Simulation summary

With PBEsol, we obtain for Pb₂SSe [R3̄m, No. 166] a theoretical ε(lowest unoccupied) − ε(highest occupied) of 0.179 eV.